r2SCAN meta-GGA run on InGaZnO4 in a low-density amorphous state at 4.75 g/cm³, O atom (bonded to 2 In and 2 Zn; 3.95 Å from the defect) at an O vacancy (charge 0; the missing O was bonded to 2 Ga and 1 Zn; nearest metals Ga at 2.1 Å, Ga at 2.4 Å, Zn at 2.6 Å, In at 3.6 Å and In at 3.6 Å) (remark: not checked against measurements; a learned potential made the glass; with the core hole its sign may differ) finished: O 1s binding energy shift in the initial-state approximation, relative to the O mean in the pristine film = 0.51 eV, initial-state O 1s core-level binding energy shift relative to the same atom in the defect-free structure = 0.17 eV